Calculated properties

Rb2SiH4 [P21/m]
functional: r2SCAN
E(VB) − E(VB−1): 0.00 eV

C3H9Br3P2 [No. 14]
functional: r2SCAN+rVV10
E(VB) − E(VB−1): 0.06 eV

Li2Ge3Br8 [No. 12]
functional: r2SCAN+rVV10
E(VB) − E(VB−1): 0.04 eV

Rb2Zn(CO3)2 [No. 12]
functional: r2SCAN
E(VB) − E(VB−1): 0.31 eV

BaSrSnO4 [No. 63]
functional: r2SCAN
E(VB) − E(VB−1): 0.00 eV

CsHgInF6 [Imma]
functional: r2SCAN
E(VB) − E(VB−1): 0.58 eV

2-MnP4
functional: r2SCAN
E(VB) − E(VB−1): 0.03 eV

CsK2Sc(PO4)2 [No. 164]
functional: r2SCAN
E(VB) − E(VB−1): 0.00 eV

K2SnF8 [C2/m]
functional: r2SCAN
E(VB) − E(VB−1): 0.00 eV

Tl5AtCl4 [No. 12]
functional: r2SCAN+rVV10
E(VB) − E(VB−1): 0.36 eV

arsenolite (As4O6) [No. 227]
functional: r2SCAN+rVV10
E(VB) − E(VB−1): 0.00 eV

BaPbSn [No. 156]
functional: r2SCAN
E(VB) − E(VB−1): 0.88 eV

Cs5PaS5 [C2]
functional: r2SCAN+rVV10
E(VB) − E(VB−1): 0.26 eV

Cs2CuAuF8 [No. 71]
functional: r2SCAN
E(VB) − E(VB−1): 0.00 eV

Os2Si3 [No. 60]
functional: r2SCAN
E(VB) − E(VB−1): 0.05 eV

SrMg2H6 [No. 123]
functional: r2SCAN
E(VB) − E(VB−1): 1.90 eV

SrHf4(AsO4)6 [No. 148]
functional: r2SCAN
E(VB) − E(VB−1): 0.00 eV

Cs4PmAc3S8 [R-3m]
functional: r2SCAN+rVV10
E(VB) − E(VB−1): 0.00 eV

BaO [No. 194]
functional: r2SCAN+rVV10
E(VB) − E(VB−1): 0.19 eV

CsLiZnTe2 [No. 119]
functional: r2SCAN+rVV10
E(VB) − E(VB−1): 0.00 eV

Ca3S2Cl2 [No. 12]
functional: r2SCAN+rVV10
E(VB) − E(VB−1): 0.00 eV

C15H16N4O4 [No. 20]
functional: r2SCAN+rVV10
E(VB) − E(VB−1): 0.00 eV

Sb6O7(SO4)2 [No. 37]
functional: r2SCAN
E(VB) − E(VB−1): 0.00 eV

Cs2KSb2Cl9 [No. 164]
functional: r2SCAN+rVV10
E(VB) − E(VB−1): 1.90 eV

C16H12N2 [No. 14]
functional: r2SCAN+rVV10
E(VB) − E(VB−1): 0.00 eV

Cs3Ca2CdCl9 [No. 164]
functional: r2SCAN+rVV10
E(VB) − E(VB−1): 0.00 eV

TlSrTaS4 [No. 11]
functional: r2SCAN+rVV10
E(VB) − E(VB−1): 0.03 eV

Rb2TlMg2Br7 [No. 139]
functional: r2SCAN+rVV10
E(VB) − E(VB−1): 0.00 eV

Rb2Zr6O13 [No. 12]
functional: r2SCAN
E(VB) − E(VB−1): 0.00 eV

C8H9NO6 [No. 7]
functional: r2SCAN+rVV10
E(VB) − E(VB−1): 0.00 eV

C16H10ClNO2 [No. 2]
functional: r2SCAN+rVV10
E(VB) − E(VB−1): 0.08 eV

Sr2SI2 [No. 166]
functional: r2SCAN+rVV10
E(VB) − E(VB−1): 0.00 eV